With r2SCAN+rVV10, we obtain for I3LiRa in Cmcm an energy of formation of -1.8 eV/atom.
Calculations on HSeZr in P-6m2 with r2SCAN+rVV10 yield an energy of formation of -1.0 eV/atom.
Calculations on ThNTe in P4/nmm with GGA-PBEsol yield an energy of formation of -1.4 eV/atom.
With r²SCAN, we obtain for Sc4Se4S in P-1 an energy of formation of -2.0 eV/atom.
Calculations on ScNi2Si3 in I4/mmm with r²SCAN yield an energy of formation of -0.7 eV/atom.
Calculations on Rh3H8 in Pm-3m with GGA-PBEsol yield an energy of formation of -0.1 eV/atom.
With r²SCAN, we obtain for MoNaO3 in P6_3/mmc an energy of formation of -2.0 eV/atom.
With r²SCAN, we obtain for barium tellurite (BaTeO3) in R3m an energy of formation of -2.0 eV/atom.